DFT results

Compound  Space group  System  Method  Complex binding energy for E_F at midgap (isolated defects minus complex) [eV]  Complex binding energy for E_F at the CBM (isolated defects minus complex) [eV]
monoclinic HfO2  P21/c  Al on Hf's site next to In on Hf's site  HSE06  0.02  0.02